Simulation summary

Q: What does HSE give for Cu2 Hf1 [P6/mmm, hexagonal] (+1.5% biaxial strain in the (0001) plane) (remark: doubtful)?
A: The E_strained − E_unstrained is 6.095 meV per atom.

Q: What does DFT-LDA give for In1 Ti1 [P4/mmm, tetragonal] (remark: without LO-TO splitting)?
A: The highest phonon wavenumber at q = 0 (without LO–TO splitting) is 252 1/cm.

Q: What does LDA (VWN) give for Al1 B1 Ga2 N4 [P-42m, tetragonal]?
A: The calculated Eg^dir is 2.966 eV.

Q: What does r²SCAN give for C1 Lu4 S3 [I4/mmm, tetragonal] (on the lattice of Sc4CS3)?
A: The near-Fermi-level density of states (DOS, window half-width ≈ 0.2 eV) is 0.241 states/eV per atom.

Q: What does r²SCAN give for Al1 Cd1 Sb1 Se1 [R3m, rhombohedral] (on the lattice of CdAlSbS) (remark: doubtful)?
A: The static dielectric constant κ is 10.3.

Q: What does r2SCAN+SOC give for Cu1 Mg1 Rb1 Se2 [Cmme, orthorhombic]?
A: The V/N is 27.2 Å³/atom.

Q: What does r²SCAN give for ordered InP0.2Sb0.8 [R3m, rhombohedral]?
A: The near-Fermi-level density of states (DOS, window half-width ≈ 0.2 eV) is 0.038 states/eV per atom.

Q: What does optB88-vdW give for CsRbH2 [R3m]?
A: The CBM effective mass is 0.47 m₀.

Task: estimate the r²SCAN result for TaIr2Cu [I4/mmm] (-0.8% biaxial strain in the (001) plane).
Answer: a-axis length 3.980 angstrom, c lattice constant 7.262 angstrom, density 18.16 g/cm3, average distance from each atom to its closest neighbor 2.694 angstrom, shortest Ir–neighbor distance in the first coordination shell 2.694 angstrom and longest Ir–X distance (X = first-shell neighbor) 2.814 angstrom

Task: estimate the r²SCAN result for Al1 Ir1 Mn1 Pt1 [F-43m, cubic].
Answer: E_f -0.80 eV atom⁻¹

Q: What does HSE give for ordered LaCuGe0.5Sn0.5 [P3m1, trigonal] (on the lattice of Y2Cu2GeSn)?
A: The calculated bandgap is 0.00 eV.

Task: estimate the GGA-PBEsol result for bct In (remark: doubtful: the k-mesh, or the interpolation on it, may be too coarse).
Answer: a-axis length 3.188 angstrom and c lattice constant 5.027 angstrom
Measurements on it find a = 3.253 Å (tetragonal).

Task: estimate the rigid-ion Morse (force field) result for rocksalt BaO [Fm-3m, cubic] (+0.5% biaxial strain in the (001) plane).
Answer: E_strained − E_unstrained 0.479 meV per atom and mean in-plane stress (negative in compression) 0.727 GPa

Task: estimate the GGA-PBEsol result for Ca2Pt5AuAl4 [Cmmm].
Answer: V/N 17.7 Å³/atom

Q: What does r²SCAN give for TiPtSi [F-43m]?
A: The V/N is 16.9 Å³/atom.

Q: What does GGA-PBEsol give for La1 Li1 O6 Sn2 [R3, rhombohedral]?
A: The V/N is 12.5 Å³/atom.